{"formula": "ScInAl2N4", "sg": "Pmm2", "case": "Zn substituting for Al (site 1 of 2), 1 in 8", "xc": "r²SCAN", "calculated widest gap near the Fermi level [eV]": 1.517, "calculated gap between filled and empty levels [eV]": 0.000}
{"formula": "YCoAl2", "sg": "Cmcm", "case": "(001) surface, 14.0 Å film", "xc": "r2SCAN+rVV10+SOC", "remark": "doubtful: it includes the strain energy of another functional's geometry", "surface energy [J/m2]": 1.86}
{"formula": "B4 MgSe", "case": "Ag_Mg center, 1 out of 24", "xc": "OFR2", "remark": "doubtful: it includes the strain energy of another functional's geometry", "substitution energy [eV]": 3.54}
{"formula": "Li2PdI6", "sg": "P-31m", "case": "sheet, 1 layer", "xc": "mBEEF", "calculated smallest direct gap [eV]": 1.330}
{"formula": "SiAsS", "sg": "P-1", "xc": "rev-vdW-DF2", "volume [Å³/atom]": 22.9}
{"formula": "Ni3Ti-type ZrPd3 (0001)", "case": "11.5 Å thick film", "xc": "r²SCAN", "mean distance to the nearest neighbour [Å]": 2.760, "distance between the film's outermost nuclei [Å]": 9.203, "shortest distance between two atoms [Å]": 2.749}
{"formula": "CsNa2H3 (010)", "sg": "Immm, no. 71", "case": "9.5 Å thick film", "xc": "TPSS", "remark": "doubtful: it includes the strain energy of another functional's geometry", "surface energy [J/m2]": 0.19}
{"formula": "ScFe4Ga", "sg": "F-43m, no. 216", "xc": "BEEF-vdW", "density of states within about 0.4 eV of the Fermi level [states/eV per atom]": 0.904, "spin polarisation near the Fermi level [%]": -26.66, "largest spin moment on one atom [μB]": 1.933}
{"formula": "Zr5Rh4Cu", "sg": "P4/mmm", "case": "(110) surface, 4.6 Å film", "xc": "r²SCAN", "surface energy [J/m2]": 1.51}
{"formula": "TiTaMo3", "sg": "Fmm2", "xc": "PBEsol", "bulk modulus [GPa]": 224}
{"formula": "zinc-blende CdTe", "case": "Si_Te center, dopant: Si, 12.5%", "xc": "r²SCAN", "remark": "doubtful: the moment doesn't fit the electron count, so bands are partly filled on this k-mesh", "net spin moment of the cell [μB]": 1.184, "largest spin moment on one atom [μB]": 0.217}
{"formula": "K2LiGaAs2", "sg": "Cmce", "case": "(110) surface, 4.8 Å film", "xc": "r2SCAN+rVV10+SOC", "electron affinity [eV]": 1.94}
{"formula": "TiNbGaC", "sg": "P63mc", "case": "Al substituting for Ga, 25% Al", "xc": "rev-vdW-DF2", "density of states within about 0.4 eV of the Fermi level [states/eV per atom]": 0.343}
{"formula": "Hf2PtAu", "case": "film with its surfaces parallel to the (001) planes, slab thickness of about 13 Å, surface indexed in the ordered cell", "xc": "PBEsol", "lattice constant a [Å]": 4.337, "lattice constant b [Å]": 5.514, "mean distance to the nearest neighbour [Å]": 2.710, "height between the outermost atoms [Å]": 11.21}
{"formula": "Mg2Pd3Sn3", "sg": "P63/mcm", "case": "Li substituting for Mg, 1 in 8", "xc": "r²SCAN", "substitution energy [eV]": -0.23}
{"formula": "RbSnCl3", "sg": "R-3, no. 148", "xc": "HSE06", "calculated widest gap near the Fermi level [eV]": 4.615, "calculated gap between filled and empty levels [eV]": 4.615}
{"formula": "K2NiF4-type Ca2SiO4 (100)", "sg": "I4/mmm, no. 139", "case": "5.3 Å thick film", "xc": "HSE06", "mean distance to the nearest neighbour [Å]": 1.922, "distance between the film's outermost nuclei [Å]": 3.710, "shortest distance between two atoms [Å]": 1.695}
{"formula": "CdMg4ZnO6", "sg": "Cm, no. 8", "case": "V_O^0 center (next to 1 Cd and 3 Mg), 36 atoms per supercell", "xc": "r²SCAN", "calculated widest gap near the Fermi level [eV]": 2.211, "calculated gap between filled and empty levels [eV]": 2.211}
{"formula": "RbKC2", "sg": "Pnma", "case": "(010) surface, 5.7 Å film", "xc": "HISS", "calculated band gap [eV]": 3.86}
{"formula": "Ti3Ni4", "sg": "R-3", "case": "Bi substituting for Ti, 1 in 12", "xc": "BEEF-vdW", "remark": "doubtful: it includes the strain energy of another functional's geometry", "substitution energy [eV]": 1.45}
{"formula": "Bi2Se3", "sg": "P21/m", "case": "(100) surface, 21.7 Å film", "xc": "mBEEF", "ionization potential [eV]": 5.97}
{"formula": "Cu5Si (10-10)", "sg": "P-62m, no. 189", "case": "11.4 Å thick film", "xc": "LDA", "density of states within about 0.2 eV of the Fermi level [states/eV per atom]": 0.364}
{"formula": "La4RuIr (100)", "sg": "Cmmm, no. 65", "case": "14.1 Å thick film", "xc": "r²SCAN", "density of states within about 0.2 eV of the Fermi level [states/eV per atom]": 0.640}
{"formula": "La2PtSe", "sg": "R-3m, no. 166", "xc": "OFR2", "density of states within about 0.4 eV of the Fermi level [states/eV per atom]": 0.745}
{"formula": "Mg8ScPt6 (10-11)", "sg": "R-3, no. 148", "case": "12.3 Å thick film", "xc": "rMS-RPBEl", "remark": "doubtful: it includes the strain energy of another functional's geometry", "surface energy [J/m2]": 1.21}
{"formula": "RbK2Bi", "sg": "P-6m2", "case": "Sr substituting for K (next to 3 Bi and 6 K), 1 in 12", "xc": "BLYP", "remark": "doubtful: the moment doesn't fit the electron count, so bands are partly filled on this k-mesh", "calculated gap between filled and empty levels [eV]": 0.000}
{"formula": "Zr4MnRh3", "sg": "P4/mmm", "case": "(110) surface, 6.8 Å film", "xc": "r²SCAN", "surface energy [J/m2]": 1.53}
{"formula": "Mg5IrPd4 (110)", "sg": "P4/mmm, no. 123", "case": "9.0 Å thick film", "xc": "HSE06", "calculated band gap [eV]": 0.00}
{"formula": "Ti3Sn", "sg": "Pm-3m", "case": "Ba substituting for Ti, 1 in 24", "xc": "PBEsol", "lattice constant a [Å]": 4.157, "mean distance from the doped site to its 12 nearest neighbours [Å]": 3.064, "change in volume per atom [%]": 3.232}
{"formula": "ZrCl4", "sg": "P2/c", "xc": "PET-OMat-S+D3(BJ) (machine-learned potential)", "formation energy [eV/atom]": -2.11, "measured": "formation enthalpy -233 kcal/mol (298 K)"}
{"formula": "Zr4RuPd", "sg": "P4/mmm, no. 123", "case": "Pd_Ru^0 center, 24 atoms per supercell", "xc": "r²SCAN", "density of states within about 0.4 eV of the Fermi level [states/eV per atom]": 0.743}
{"formula": "YRu4Sn6", "sg": "I-42m, no. 121", "case": "Si_Sn center (site 1 of 2), 1 out of 18", "xc": "r2SCAN+D3(BJ)", "substitution energy [eV]": -0.19}